Calculations on Y2PdPt5 (Pbam) with r2SCAN yield an absorptive part of the interband relative permittivity at 3 eV of 17 and an absorptive part of the interband relative permittivity at 5 eV of 11.
With r2SCAN, we obtain for TiNbGa (P63/mmc) an absorptive part of the interband relative permittivity at 0.5 eV of 68, an absorptive part of the interband relative permittivity at 0.75 eV of 38, an absorptive part of the interband relative permittivity at 1 eV of 35, an absorptive part of the interband relative permittivity at 1.25 eV of 35, an absorptive part of the interband relative permittivity at 1.5 eV of 26 and an absorptive part of the interband relative permittivity at 2 eV of 31.
With r2SCAN, we obtain for Ca$_2$Pd$_3$Al (R-3m, rhombohedral) an absorptive part of the interband relative permittivity at 3 eV of 8.5 and an absorptive part of the interband relative permittivity at 5 eV of 5.0.
Calculations on HfPdPtZn (I-4m2, tetragonal) with r2SCAN yield an absorptive part of the interband relative permittivity at 0.5 eV of 60, an absorptive part of the interband relative permittivity at 0.75 eV of 43, an absorptive part of the interband relative permittivity at 1 eV of 35, an absorptive part of the interband relative permittivity at 1.25 eV of 32, an absorptive part of the interband relative permittivity at 1.5 eV of 30 and an absorptive part of the interband relative permittivity at 2 eV of 21.
Calculations on Ta$_4$Fe$_3$ (P6/mmm, hexagonal) with r2SCAN yield an absorptive part of the interband relative permittivity at 0.5 eV of 69, an absorptive part of the interband relative permittivity at 0.75 eV of 66, an absorptive part of the interband relative permittivity at 1 eV of 51, an absorptive part of the interband relative permittivity at 1.25 eV of 39, an absorptive part of the interband relative permittivity at 1.5 eV of 33 and an absorptive part of the interband relative permittivity at 2 eV of 29.
With r2SCAN, we obtain for In$_4$Ge (C2/m, monoclinic) an absorptive part of the interband relative permittivity at 0.5 eV of 102, an absorptive part of the interband relative permittivity at 0.75 eV of 105, an absorptive part of the interband relative permittivity at 1 eV of 59, an absorptive part of the interband relative permittivity at 1.25 eV of 43, an absorptive part of the interband relative permittivity at 1.5 eV of 37 and an absorptive part of the interband relative permittivity at 2 eV of 25.
With r2SCAN, we obtain for Ta$_2$NbMn$_3$ (P4/mmm, tetragonal) an absorptive part of the interband relative permittivity at 0.5 eV of 2.1, an absorptive part of the interband relative permittivity at 0.75 eV of 1.8, an absorptive part of the interband relative permittivity at 1 eV of 7.5, an absorptive part of the interband relative permittivity at 1.25 eV of 21, an absorptive part of the interband relative permittivity at 1.5 eV of 30 and an absorptive part of the interband relative permittivity at 2 eV of 38.
Calculations on TbCo3B2 (P6/mmm, No. 191) with r2SCAN yield an absorptive part of the interband relative permittivity at 0.5 eV of 50, an absorptive part of the interband relative permittivity at 0.75 eV of 37, an absorptive part of the interband relative permittivity at 1 eV of 32, an absorptive part of the interband relative permittivity at 1.25 eV of 32, an absorptive part of the interband relative permittivity at 1.5 eV of 28 and an absorptive part of the interband relative permittivity at 2 eV of 21.
Calculations on Ba$_2$Au$_7$Ga$_2$ (C2/m, monoclinic) with r2SCAN yield an absorptive part of the interband relative permittivity at 3 eV of 10 and an absorptive part of the interband relative permittivity at 5 eV of 4.8.
Calculations on SrNiBi$_2$ (P4/nmm, tetragonal) with r²SCAN+rVV10 yield an absorptive part of the interband relative permittivity at 0.5 eV of 43, an absorptive part of the interband relative permittivity at 0.75 eV of 26, an absorptive part of the interband relative permittivity at 1 eV of 12, an absorptive part of the interband relative permittivity at 1.25 eV of 13, an absorptive part of the interband relative permittivity at 1.5 eV of 9.8 and an absorptive part of the interband relative permittivity at 2 eV of 7.0.
Calculations on Y$_3$Pt$_2$Ga$_4$ (C2/m, monoclinic) with r2SCAN yield an absorptive part of the interband relative permittivity at 3 eV of 11 and an absorptive part of the interband relative permittivity at 5 eV of 8.5.
Calculations on CuSi$_2$P$_3$ (Imm2, orthorhombic) with r2SCAN yield an absorptive part of the interband relative permittivity at 3 eV of 15 and an absorptive part of the interband relative permittivity at 5 eV of 14.
With r2SCAN, we obtain for Ni$_4$PtCu (Cmmm, orthorhombic) an absorptive part of the interband relative permittivity at 3 eV of 12 and an absorptive part of the interband relative permittivity at 5 eV of 4.9.
Calculations on ZrIrPtZn (I-4m2, tetragonal) with r2SCAN yield an absorptive part of the interband relative permittivity at 0.5 eV of 10, an absorptive part of the interband relative permittivity at 0.75 eV of 14, an absorptive part of the interband relative permittivity at 1 eV of 14, an absorptive part of the interband relative permittivity at 1.25 eV of 12, an absorptive part of the interband relative permittivity at 1.5 eV of 18 and an absorptive part of the interband relative permittivity at 2 eV of 22.
With r2SCAN, we obtain for Zr$_4$BiSbP$_2$ (P-6m2, hexagonal) an absorptive part of the interband relative permittivity at 0.5 eV of 56, an absorptive part of the interband relative permittivity at 0.75 eV of 43, an absorptive part of the interband relative permittivity at 1 eV of 33, an absorptive part of the interband relative permittivity at 1.25 eV of 27, an absorptive part of the interband relative permittivity at 1.5 eV of 21 and an absorptive part of the interband relative permittivity at 2 eV of 17.
Calculations on Y$_2$Pt$_3$Cu (P6$_3$/mmc, hexagonal) with r2SCAN yield an absorptive part of the interband relative permittivity at 0.5 eV of 49, an absorptive part of the interband relative permittivity at 0.75 eV of 57, an absorptive part of the interband relative permittivity at 1 eV of 41, an absorptive part of the interband relative permittivity at 1.25 eV of 28, an absorptive part of the interband relative permittivity at 1.5 eV of 22 and an absorptive part of the interband relative permittivity at 2 eV of 25.
With r2SCAN, we obtain for YAgGa3 (I4mm) an absorptive part of the interband relative permittivity at 3 eV of 18 and an absorptive part of the interband relative permittivity at 5 eV of 6.8.
With r2SCAN, we obtain for La$_2$NiGa$_{10}$ (I4/mmm, tetragonal) an absorptive part of the interband relative permittivity at 3 eV of 20 and an absorptive part of the interband relative permittivity at 5 eV of 7.4.
Calculations on Sr$_3$Zn$_3$Si$_2$ (Cmcm, orthorhombic) with r2SCAN yield an absorptive part of the interband relative permittivity at 0.5 eV of 27, an absorptive part of the interband relative permittivity at 0.75 eV of 21, an absorptive part of the interband relative permittivity at 1 eV of 17, an absorptive part of the interband relative permittivity at 1.25 eV of 20, an absorptive part of the interband relative permittivity at 1.5 eV of 16 and an absorptive part of the interband relative permittivity at 2 eV of 17.
Calculations on Zn$_{12}$Al$_{17}$ (I-43m, cubic) with r2SCAN yield an absorptive part of the interband relative permittivity at 0.5 eV of 347, an absorptive part of the interband relative permittivity at 0.75 eV of 221, an absorptive part of the interband relative permittivity at 1 eV of 127, an absorptive part of the interband relative permittivity at 1.25 eV of 78, an absorptive part of the interband relative permittivity at 1.5 eV of 48 and an absorptive part of the interband relative permittivity at 2 eV of 25.
With r2SCAN, we obtain for Zr$_4$GaC$_2$ (Cmcm, orthorhombic) an absorptive part of the interband relative permittivity at 3 eV of 13 and an absorptive part of the interband relative permittivity at 5 eV of 8.8.
With r2SCAN, we obtain for YPd$_2$Ga$_3$ (P6/mmm, hexagonal) an absorptive part of the interband relative permittivity at 0.5 eV of 73, an absorptive part of the interband relative permittivity at 0.75 eV of 38, an absorptive part of the interband relative permittivity at 1 eV of 15, an absorptive part of the interband relative permittivity at 1.25 eV of 9.9, an absorptive part of the interband relative permittivity at 1.5 eV of 10 and an absorptive part of the interband relative permittivity at 2 eV of 16.
With r2SCAN, we obtain for TaNb$_2$Mn (P4/mmm, tetragonal) an absorptive part of the interband relative permittivity at 3 eV of 18 and an absorptive part of the interband relative permittivity at 5 eV of 15.
Calculations on CuZr$_4$S$_8$ (F-43m, cubic) with r2SCAN yield an absorptive part of the interband relative permittivity at 0.5 eV of 1.4, an absorptive part of the interband relative permittivity at 0.75 eV of 0.60, an absorptive part of the interband relative permittivity at 1 eV of 0.97, an absorptive part of the interband relative permittivity at 1.25 eV of 1.7, an absorptive part of the interband relative permittivity at 1.5 eV of 1.4 and an absorptive part of the interband relative permittivity at 2 eV of 8.8.